Calculated properties

r2SCAN meta-GGA gives Ca on the Sr site in strontium tantalum oxide (Sr3Ta4O12) (Im-3, cubic) (1-in-6 replacement) a unit cell dimension a of 7.967 Å, an average bond length at the dopant site (12 nearest neighbors) of 2.778 Å and a volume change per atom of -0.779 %.